GGA-PBE predicts that LuZrPt2Au2 [Cm] (remark: doubtful: the cell and its end members may not have kept one structure) has a ΔE_mix vs. C2/m LuZrAu4 and C2/m LuZrPt4 of -80.93 meV/atom.